First-principles data

* Au3Cu2 [Immm]: SevenNet-0 (machine-learned potential) (remark: doubtful: it relaxed to a cell whose proportions differ from the given one's by over 8%) mean atomic volume 16 Å³ per atom
* SrMg4Zn [Pmma], neutral Sr vacancy, 48-atom cell: HSE03 electronic DOS in a window of about ±0.4 eV centered on the Fermi energy 0.440 states/eV per atom
* Zr3NbAl2C2 [P3m1], (11-20) surface, 4.8 Å film: PET-OMAD-S (machine-learned potential) specific surface energy 2.3 J/m2
* LuCuCoP2 [I-4m2]: r²SCAN electronic DOS in a window of about ±0.2 eV centered on the Fermi energy 0.291 states/eV per atom
* hexagonal BaPtZn (11-20) surface [P-6m2], film 8.8 angstroms in thickness: r²SCAN work function Φ 2.7 eV
* monoclinic RbVP2S7 [C2]: r2SCAN+D3(BJ) highest spin moment of any atom 1.806 Bohr magnetons
* tetragonal LaCu2F8 [I422]: HISS highest spin moment of any atom 0.829 Bohr magnetons
* tetragonal HfTa2Ge2 (100) surface [P4/mbm], film 10.4 angstroms in thickness: r2SCAN+SOC electronic DOS in a window of about ±0.2 eV centered on the Fermi energy 0.627 states/eV per atom